Computed values

formula  space group  case  functional  result  measured
Se dopant in Al$_{36}$Ga$_{12}$N$_{48}$ under an applied strain of +2%  -  -  Ours   (r2SCAN, Freysoldt)  depth of the (+/−) level -0.602 eV; U (correlation energy) 1.31 eV  -
Ba3Sb2O3  P63mc  -  HSE  calculated direct gap E$_{g}$^dir 1.79 eV  -
BiAuPd$_{8}$  P4/m  (121) slab  PET-MAD, on a structure that it relaxed and DFT didn't  E$_{ads}$(O) (MLIP relaxation and energy) 1.22 eV; adsorption energy E$_{ads}$ of OH (structure optimized and energy computed with a machine-learning interatomic potential) 0.30 eV; adsorption energy difference E$_{ads}$(O) − E$_{ads}$(OH) from MLIP relaxations 0.92 eV  -
Ca2NiCu  Fm-3m  (210) surface, no spin  r²SCAN  surface formation energy 0.66 J/m2  -
Ca$_{2}$Sr$_{4}$Se$_{3}$Cl$_{6}$  C2/m  -  r2SCAN+rVV10  calculated direct gap E$_{g}$^dir 3.50 eV  -
SnInO$_{3}$F  P4$_{2}$/m  -  r2SCAN, with faces that a learned potential relaxed and DFT didn't  E$_{form}$ of a 5 nm particle from MLFF-relaxed slabs not re-relaxed in DFT -1.817 eV/atom  -
ScNaB$_{2}$O$_{5}$  P2$_{1}$/c  -  r²SCAN  single-particle level of the hole polaron measured from the VBM 2.46 eV; E$_{ST}$ (hole) 1.10 eV  -
La2Sb  I4/mmm  -  r²SCAN  volumetric mass density 6.69 g/cc; formation energy with respect to competing phases -34 meV per atom; cohesion energy 4.55 eV/atom; DOS(E$_{F}$) 0.92 per eV per atom  density 6.87 g/cm³ (298 K, X-ray density)
MgPbCl$_{6}$  R3  -  r2SCAN+rVV10  cell volume per atom 26.0 Å3/atom  -
Cs2LiScBr6  R-3m  -  r2SCAN+rVV10  cell volume per atom 31.4 Å3/atom  -
IrB$_{3}$S$_{3}$  Cm  -  r²SCAN  volumetric mass density 6.24 g/cc; formation energy with respect to competing phases 79 meV per atom; cohesion energy 5.30 eV/atom  -
MeOSi(NMe2)3 (T = 220 °C)  -  -  B3LYP-D3(BJ)  reaction energy on the oxide surface -0.82 eV  -